First-principles data

Crystal & Symmetry & Case & Functional & Remark & Result \\
\hline
bare RuO2(110) & - & ordered monolayer of C6H6O (R-OH → RO* + H*, R = phenyl, H* on a surface anion), 2.55 molecules per nm², 1 per cell & r2SCAN+rVV10 on rev-vdW-DF2 geometries & not checked against measurements; r2SCAN+rVV10's magnetism here may be an artefact; without spin, though the layer may be magnetic & per-molecule reaction energy ΔE_r (from the uncoated surface and gaseous reactant, ΔE_r < 0 favorable) -2.63 eV \\
Aurivillius-phase strontium bismuth tantalate & Cmc2_1 & Na substituting for Bi, with the pure elements as reservoirs & rev-vdW-DF2 with HSE06 band edges & not checked against measurements & defect formation energy at mid-gap 0.55 eV; energetically most favorable charge state, Fermi level halfway between VBM and CBM -2 e \\
cubic silicon & Fd-3m & 90° Shockley partial dislocation with an He interstitial, Burgers vector 1/6⟨112⟩, line along ⟨110⟩, glide plane (111), core structure: glide set, with the single-period reconstruction, one defect per 15.4 Å of line & dielectric-dependent r2SCAN hybrid on r2SCAN geometries & the same calculation in r2SCAN missed its lab check; the clean core has a lower form, which was corrected for & dislocation binding energy of the defect with charge 0, positive if attractive 0.39 eV \\
hexafluorobutadiene adsorbed on bare θ-TaN(0001), ending in Ta & - & coverage 1.12 per nm², reacted: split into C4F3 (on Ta) and 3 × F (on Ta), 3 C-F bonds opened & rev-vdW-DF2 & the same calculation in r2SCAN+rVV10 missed its lab check; the surface is metastable, as it has a lower form; other products may be lower & energy change on reactive adsorption of the gas-phase molecule (negative if exothermic) -13.03 eV \\
solid Cr(py)(CO)3 & - & molecular crystal, space group P21/c, 4 formula units per primitive cell & PBE0-D4//rev-vdW-DF2 & the same calculation in rev-vdW-DF2 missed its lab check on differences between like compounds & electronic sublimation energy (no vibrational corrections) 99.2 kJ mol⁻¹; solid-to-gas enthalpy change at 298 K 92.8 kJ mol⁻¹; D4 contribution to ΔE_sub (static) 83.7 kJ mol⁻¹ \\
transfer of one hydrogen atom from CH3OH* to the surface, leaving CH2OH*, on Ru(10-15) initially covered with 1.8 Cp rings/nm² & - & 1.69 nm² cell & harmonic transition-state theory on rev-vdW-DF2 & this method missed its lab check on clean surfaces' barriers; the barrier may be too high, as the path starts above the reactants' lowest state; any barrier to entering the layer is left out & log10 of the reactive sticking coefficient at 300 °C, neglecting site blocking by the layer -2.2 \\
clean AlN(10-10) slab & - & surface Al atom (bonded to 3 N, and to Cl of the adsorbate; level with the adsorbate-free surface's top heavy atom; one of 2 alike) beside reacted Si2Cl6 (split into Cl4Si2 (on Al and N) and 2 × Cl (on Al)), coverage 1.08 per nm² & r2SCAN ΔSCF on r2SCAN+rVV10 geometries & its lab check passed, but had no case like this; other products may be lower & ΔBE(Al 2p3/2) vs. the substrate peak 1.73 eV; ΔBE_initial(Al 2p3/2) vs. substrate peak 1.69 eV; final-state term of ΔE_B(Al 2p3/2) relative to the substrate peak 0.04 eV \\
ZrSiO4 & I41/amd & F on O's site next to Y on Zr's site, charge +1, spin 1/2, about C1 symmetry, nucleus: O with 1 Si at 1.60 Å, 1 Zr at 2.21 Å and 1 Y at 2.33 Å, 2.53 Å from the atom with the most spin & DD-PBE0 on HSE06 geometries & - & ¹⁷O A_iso -3.70 MHz; A_dip(¹⁷O) (A∥ = A_iso + 2A_dip) -9.59 MHz; C_Q(¹⁷O) -3.38 MHz; N↑ − N↓ in the atom's Voronoi cell 0.053 electrons \\
the reaction Hf(CH3)2* → Hf(CH3)* + CH3* on Si-terminated HfSi(210) (axes b < c < a) & - & - & harmonic transition-state theory on RPBE//rev-vdW-DF2 & - & lg(k_fwd/s⁻¹) at 200 °C -3.1; lg(k_fwd/s⁻¹) at 300 °C -0.3; lg(k_fwd/s⁻¹) at 400 °C 1.6; log10 of the reverse rate constant in s⁻¹ at 300 °C, per site at unit coverages 10.8 \\
reaction Mo(PF3)6* → Mo(PF3)5* + PF3* on Si-terminated tetragonal MoSi2(112) precovered with 1.8 PF3 per nm² & - & 1.65 nm² cell & RPBE//rev-vdW-DF2 & the layer rearranges into a lower form than its reference; counts from the reactant's rearranged layer; the reactant is unbound in this method, so this means little & reaction barrier measured from the adsorbed reactant 1.58 eV \\
gallium nitride & - & Al substituting for Ga paired with Mn substituting for Ga, charge +1, spin 3/2, about C1 symmetry, nucleus: Ga with 4 N at 1.93 to 2.00 Å, 3.21 Å from the atom with the most spin & PBEsol on HSE06 geometries & - & e²qQ/h for ⁶⁹Ga 15.8 MHz; N↑ − N↓ in the atom's Voronoi cell 0.012 electrons \\
clean tantalum (110) surface & - & ordered monolayer of the phosphonic acid C6H6F9O3P (R-PO(OH)2 → RPO3H* + ½ H2, R = 1H,1H,2H,2H-perfluorohexyl), 2.61 molecules per nm², 1 per cell & r2SCAN+rVV10 on rev-vdW-DF2 geometries & not checked against measurements & per-molecule reaction energy ΔE_r (from the uncoated surface and gaseous reactant, ΔE_r < 0 favorable) -3.84 eV; work function of the surface without the monolayer 5.02 eV \\
amorphous Si3N4 with 4.3 NH2/nm² and 4.3 NH/nm² & - & band of the symmetric N-H stretch of NH2 bonded to Si (the higher in wavenumber of 2 such; one mode per cell) at the reacting site after the step N-H* + SiMe3(NMe2) → N-SiMe3* + HNMe2, 1.2 nm² cell & PBEsol & one small patch, and a learned potential made the glass; the product may have lower forms & mean length of the bonds involved in the stretch 1.024 Å \\
the aqueous cleavage of the Si-N bond of SiF3-NHSi(NH2)3 (a cluster model of silicon nitride) by H3PO4 & - & 3 further explicit waters, etchant at 1 mol/L, associative path & LC-ωPBE-D3(BJ)/SMD//B3LYP-D4 & this method missed its lab check & ΔG_PC relative to isolated reactants (T = 25 °C) -63.7 kJ mol⁻¹ \\
bare Al(111) surface & - & Mo atom (in F4Mo; bonded to 4 F, and to Al of the surface) of reacted MoF6 (split into F4Mo (on Al) and 2 × F (on Al)), coverage 0.91 per nm² & r2SCAN ΔSCF on r2SCAN+rVV10 geometries & not checked against measurements; other products may be lower; less sure for a transition metal in a compound & E_B(Mo 3d5/2) + Φ(adsorbate-free surface) − E_B(Mo 3d5/2 of Mo bonded to 6 F in gas-phase MoF6) -11.12 eV; Mo 3d5/2 binding-energy shift excluding final-state relaxation, with the pre-adsorption surface work function added (reference: Mo bonded to 6 F in gas-phase MoF6) -6.32 eV; final-state (FS) term of the Mo 3d5/2 CLS (ref. Mo bound to 6 F in MoF6 gas, adsorbate-free surface WF added) -4.80 eV \\
amorphous-phase In2O3 & - & In atom (neighbours O at 2.10, 2.12, 2.13 and 2.23 Å; H at 1.84 Å; nearest metal In at 3.14 Å; 1.84 Å from the defect) at interstitial H (charge -1; as H on metal; nearest metals In at 1.8 Å, In at 2.0 Å, In at 3.1 Å, In at 3.2 Å and In at 3.2 Å) & r²SCAN & such values missed their lab check, which had only other elements; a learned potential made the glass; usually not the lowest form at this charge & ¹¹⁵In quadrupolar coupling constant C_Q 268 MHz; asymmetry parameter η of the electric field gradient tensor 0.50 \\
C & Fd-3m & Au on C's site, charge +2, spin 1/2, about C3v symmetry, nucleus: C with 4 C at 1.52 to 1.54 Å, 3.64 Å from the atom with the most spin, mean of 3 alike & DD-PBE0 on HSE06 geometries & - & isotropic ¹³C hyperfine coupling constant 7.42 MHz; anisotropic ¹³C HFC A_aniso (A∥ = A_iso + 2A_aniso) 1.55 MHz; N↑ − N↓ in the atom's Voronoi cell 0.010 electrons \\
monoclinic zirconia & P2_1/c & C substituting for O, on the O site with 3 Zr neighbours at a mean 2.09 Å, net spin 1 μB at charge +5 and 0 μB at charge +4, in a metastable form at charge +5 & r²SCAN & it has rearranged away from the named sites; one charge is never the lowest (negative U) & ΔQ in the one-dimensional configuration coordinate diagram (+5/+4) 4.39 amu^½ Å; maximum atomic displacement between charge states +5 and +4 0.60 Å \\
O vacancy near the interface of orthorhombic Hf0.5Zr0.5O2(100) on amorphous Al2O3 & - & 2.3 Å into the amorphous Al2O3 from interface 1, at a site bonded to 3 Al & HISS & one site in one model; a metastable level in HSE06; a lower structure may be missing; the same calculation in HSE06 missed its lab check & E_t − E_V (+2/+1, o-Hf0.5Zr0.5O2) 5.33 eV \\
second transition state in the aqueous cleavage of the B-O bond of BF2-OSi(OH)3 (a cluster model of borosilicate glass) by water (helped by NH3) & - & 3 further explicit waters, etchant at 1 mol/L, associative path; at this point: H transfer & ωB97M-V/SMD//B3LYP-D4 & - & WBI of the B–O bond to the leaving group 0.70; net atomic charge of the boron centre from intrinsic atomic orbitals 1.00 e; charge of the departing O atom in the intrinsic atomic orbital basis -0.83 e \\
TiN(100) with each replaced N exchanged for 2 O, 8.4 per nm², starting from the bare surface & - & recoil ejection of TiO from the surface, kick along the outward normal to the group TiO as a whole with ligands that it shared with its neighbours, which has 3 Ti-O and 1 O-Ti bonds to the surface and whose Ti lies 0.61 Å below the highest atom, 0.71 nm² cell at 0 K & r2SCAN molecular dynamics & not checked against measurements; the threshold for a recoil of one of its atoms alone could be quite different & recoil ejection threshold 13.5 eV; ratio of the threshold recoil energy T_th to the fixed-atom removal energy E_rem 1.02 \\
bulkward diffusion of F at Co(0001) (ferromagnetic) & - & 2.1 F atoms/nm², from its most stable site up to 2.15 Å deep to that 2.15 to 4.3 Å deep & rev-vdW-DF2 & not checked against measurements; a lower route may have been missed & rate prefactor ν at 300 °C 4.5e+12 s⁻¹ \\
amorphous In-Zn oxide (In:Zn = 2:1) & - & Zn atom (bonded to 4 O; 3.78 Å from the defect) at an O vacancy holding one H (charge +1; as H on metal; the missing O was bonded to 3 In; nearest metals In at 1.7 Å, In at 2.0 Å, In at 3.3 Å, Zn at 3.5 Å and In at 3.6 Å) & r²SCAN & not checked against measurements; a learned potential made the glass; includes a lasting rearrangement of the glass; without the cell's charged background, about 0.2 eV higher per unit of positive charge; with the core hole its sign may differ & initial-state ΔBE(Zn 1s) vs. the Zn mean in the defect-free film 0.30 eV; Zn 1s binding energy shift in the initial-state approximation, relative to the same atom without the defect 0.02 eV \\
cubic germanium & Fd-3m & interstitial Li at the full screw dislocation core, Burgers vector 1/2⟨110⟩, line along ⟨110⟩, core structure: glide set, reconstructed with a double period, one defect per 16.1 Å of line & HSE06 on r2SCAN geometries & not checked against measurements; an electronic state is unsure & most stable charge state at the dislocation core with the Fermi level 48% of the way up the gap 1 e; stable q (bulk site, E_F 48% of the way from VBM to CBM) 1 e \\